Computed values

## SrY2O4 (strontium yttrium oxide) in Fd-3m, Y vacancy (VY)
r2SCAN with HSE06 band edges results
zero-phonon energy for electron capture at a centre of charge -2: 3.39 eV
reorganisation energy λ for electron capture by a centre of charge -2: 1.11 eV
mean phonon energy of the q → q − 1 electron-capture transition with q = -2: 42 meV
lower bound on the Huang–Rhys factor S for electron capture in charge state -2: 26.3
configuration-coordinate crossing-point barrier for electron capture by the -2 charge state: 1.17 eV
vertical emission energy for radiative electron capture by the -2 state: 2.28 eV